Simulation summary

We ran r2SCAN on zirconium at the coincidence-lattice interface between the (110) face of Mo and the (0001) face of Ru (one impurity atom per 1.05 nm², near-coincidence match of 15:16 surface cells, in-plane rotation 24.7°, misfit accommodated by straining the ruthenium 3% and 0.9%) (remark: this method missed its lab check; an idealized interface, with no sites tried inside the Ru) and found that its solute-induced change in the work of separation per solute atom in the Rice-Wang model, solute on the Ru side after fracture (negative = embrittling) is -0.39 eV and its change in the Griffith work of interfacial separation due to the solute (solute on the Ru fracture surface) is -0.06 J/m2.

When Mn replacing Cu at the coincident-site interface formed by Al-terminated θ-CuAl2(001) and Ta-terminated WC-type TaN(0001) (one impurity atom per 1.08 nm², near-coincidence match of 3:15 surface cells, in-plane rotation 15°, misfit accommodated by straining TaN 0.1% and -3.7%) is calculated with r2SCAN (remark: this method missed its lab check; an idealized interface, with no sites tried inside the TaN; may depend strongly on the coverage; the host has moments that may be an artifact; the conductor would break within itself first; the fracture surfaces are metastable), the change in ideal work of separation per segregant atom, Rice-Wang thermodynamic model, segregant on the CuAl2 fracture surface (negative if embrittling) is -0.23 eV and the change in work of separation per unit area, solute on the CuAl2 fracture surface is -0.03 J/m2.

When Te at the coincidence interface of Cu(111) with β-Si3N4(0001) (one solute atom per 0.50 nm², matched at 9:1 surface cells, rotated by 0°, Si3N4 strained by -0.3% and -0.3%) is calculated with PBEsol (remark: the same calculation in r2SCAN missed its lab check; an idealized interface, with no sites tried inside the Si3N4; the conductor would break within itself first; the fracture surfaces are metastable; holds only for this coverage, as the guest rebuilds the face; includes a transfer of charge that parted faces wouldn't have), the change in ideal work of separation per segregant atom, Rice-Wang thermodynamic model, segregant on the Si3N4 fracture surface (negative if embrittling) is -1.07 eV.

We ran r2SCAN on interstitial O at the coincidence interface of Al3Sc(111) with O-terminated α-quartz SiO2(0001) (one solute atom per 0.87 nm², matched at 3:4 surface cells, rotated by 30°, SiO2 strained by 1.7% and 1.7%) (remark: this method missed its lab check; an idealized interface, with no sites tried inside the SiO2; the partner has distorted; the fracture surfaces are metastable; may depend strongly on the coverage; a lower structure may exist; the conductor would break within itself first; the bare oxygen-rich face may have a lower form) and found that its change in ideal work of separation per segregant atom, Rice-Wang thermodynamic model, segregant on the Al3Sc fracture surface (negative if embrittling) is 0.37 eV and its change in work of separation per unit area, solute on the Al3Sc fracture surface is 0.07 J/m2.